{"formula": "zincblende magnesium selenide", "case": "+1.2% isotropic strain within the (111) plane", "xc": "DD-r²SCANH", "calculated band gap [eV]": 4.42, "expt.": "unstrained MgSe (zincblende, F-43m): band gap = 4.0 eV"}
{"formula": "RbNaBe2P2", "sg": "P4mm", "xc": "optB88-vdW", "atomic volume [Å^3/atom]": 19.6}
{"formula": "orthorhombic BeZnSe2", "sg": "Pmc2_1, orthorhombic", "xc": "PBEsol+D3(BJ)", "remark": "doubtful: it includes the strain energy of another functional's geometry", "total energy with respect to the Pmn21 structure [meV/atom]": 6.14}
{"formula": "orthorhombic Al3GaN2As2", "sg": "Amm2, orthorhombic", "xc": "r2SCAN meta-GGA", "heat of formation [eV atom⁻¹]": -0.59}
{"formula": "Cs2TeBr3Cl3", "sg": "Cm", "xc": "r²SCAN+rVV10", "heat of formation [eV atom⁻¹]": -1.53}
{"formula": "RaSrSTe", "sg": "R3m", "case": "+2% uniaxial strain along [0001]", "xc": "r²SCAN+rVV10", "calculated band gap [eV]": 1.96}
{"formula": "monoclinic Cs2AuScH6", "sg": "Cm, monoclinic", "xc": "HSE06 hybrid DFT", "vt (polycrystal) [km/s]": 1.050, "elastic-constant Debye temperature TD [K]": 123.9}
{"formula": "trigonal Sn2SSeTe2", "sg": "P3m1, trigonal", "case": "-2% isotropic strain within the (0001) plane", "xc": "DFT-LDA", "calculated band gap [eV]": 0.00}
{"formula": "rhombohedral CaAl4As4Se", "sg": "R3m, rhombohedral", "xc": "DFT (PBEsol)", "directional harmonic mean hole mass ⟨1/mh*⟩⁻¹ [m_e]": 0.297}
{"formula": "cubic LiMoOsAl", "sg": "F-43m, cubic", "case": "+2.4% isotropic strain within the (001) plane", "xc": "r2SCAN meta-GGA", "remark": "without LO-TO splitting", "highest-frequency Γ mode without LO–TO splitting [cm^-1]": 468}
{"formula": "zeta′-Au5Sn", "case": "at 20 GPa", "xc": "r2SCAN meta-GGA", "remark": "without LO-TO splitting", "highest-frequency Γ mode without LO–TO splitting [cm^-1]": 180}
{"formula": "monoclinic Mg3O2Se", "sg": "Cc, monoclinic", "xc": "SevenNet-l3i5 (machine-learned potential)", "K0 [GPa]": 68}
{"formula": "tetragonal ScPdAu", "sg": "I4mm, tetragonal", "xc": "HSE06 hybrid DFT", "atomic volume [Å^3/atom]": 17.7}
{"formula": "La2PdSi3", "sg": "Pmm2", "case": "+1% biaxial strain in the (001) plane", "xc": "TASK", "density of states within about 0.2 eV of the Fermi energy [states/eV per atom]": 0.304}
{"formula": "Pb3CdSSe3", "sg": "Imm2", "case": "+1% biaxial strain in the (001) plane, other dimensions held", "xc": "rVV10", "strain energy Es [meV/atom]": 2.263, "mean in-plane normal stress in the tension-positive convention [GPa]": 1.253}
{"formula": "trigonal Al6N5P", "sg": "P31m, trigonal", "xc": "DD-PBE0", "calculated Eg^dir [eV]": 4.607}
{"formula": "cubic MgSc2Ga", "sg": "Fm-3m, cubic", "xc": "DFT (PBEsol)", "atomic volume [Å^3/atom]": 19.6}
{"formula": "hexagonal EuIr3B2", "sg": "P6/mmm, hexagonal", "xc": "DFT (PBEsol)", "K0 [GPa]": 251}
{"formula": "orthorhombic CsKMg2SbAs", "sg": "Imm2, orthorhombic", "xc": "ωB97X", "calculated band gap [eV]": 5.21}
{"formula": "SrCaO2", "sg": "I41/amd", "case": "-3% uniaxial strain along [110]", "xc": "DFT (PBEsol)", "calculated band gap [eV]": 3.26}
{"formula": "trigonal Ta3MoGa2C2", "sg": "P3m1, trigonal", "xc": "SOGGA", "density of states within about 0.2 eV of the Fermi energy [states/eV per atom]": 0.418}
{"formula": "Cd2Ag3", "sg": "Immm", "xc": "DFT (PBEsol)", "frequency of the lowest Γ-point optical mode (negative values denote imaginary frequencies) [cm^-1]": 56.39}
{"formula": "SrLaS2F", "sg": "P4/nmm", "xc": "DFT (PBEsol)", "remark": "without LO-TO splitting", "highest-frequency Γ mode without LO–TO splitting [cm^-1]": 371}
{"formula": "tetragonal lead disulfide", "sg": "I4/mcm, tetragonal", "case": "+3.6% [100] uniaxial strain", "xc": "r²SCANh", "strain energy Es [meV/atom]": 3.428, "longitudinal stress in uniaxial tension (+) or compression (−) [GPa]": 1.342}
{"formula": "rhombohedral Sr2AsCl", "sg": "R-3m, rhombohedral", "case": "ε_biax = +3% in the (0001) plane, all other strains zero", "xc": "DFT (PBEsol)", "remark": "doubtful", "orientationally averaged electronic relative permittivity εr,∞": 5.735, "static refractive index n(0) averaged over directions": 2.395}
{"formula": "L10 iron platinum", "case": "+2% [100] uniaxial strain", "xc": "DFT (PBEsol)", "frequency of the lowest Γ-point optical mode (negative values denote imaginary frequencies) [cm^-1]": 165.9}
{"formula": "monoclinic MgZn7S4O4", "sg": "Cm, monoclinic", "xc": "SevenNet-l3i5 (machine-learned potential)", "atomic volume [Å^3/atom]": 16.0}
{"formula": "Ag2P2O7", "sg": "C2/m", "xc": "HSE06 hybrid DFT", "elastic-constant Debye temperature TD [K]": 365.3}
{"formula": "orthorhombic rubidium bisulfide", "sg": "Cmcm, orthorhombic", "case": "at 1.5 GPa", "xc": "DFT (PBEsol)", "remark": "without LO-TO splitting", "highest-frequency Γ mode without LO–TO splitting [cm^-1]": 2524}
{"formula": "triclinic Ca2Mg4SSe5", "sg": "P-1, triclinic", "xc": "DFT (PBEsol)", "polycrystalline longitudinal sound velocity [km/s]": 5.376, "vt (polycrystal) [km/s]": 3.167, "elastic-constant Debye temperature TD [K]": 375.8}
{"formula": "VWSe2Te2", "sg": "P3m1", "case": "on the lattice of TaWSe2Te2", "xc": "r²SCAN+rVV10", "net spin moment [Bohr magnetons per atom]": 0.17}
{"formula": "rhombohedral BiInTe2", "sg": "R-3m, rhombohedral", "xc": "DFT (PBEsol)", "single-crystal elastic constant C44 [GPa]": 41.18, "Poisson's ratio from the Hill-averaged bulk and shear moduli": 0.249, "polycrystalline longitudinal sound velocity [km/s]": 3.023, "vt (polycrystal) [km/s]": 1.747, "elastic-constant Debye temperature TD [K]": 181.6}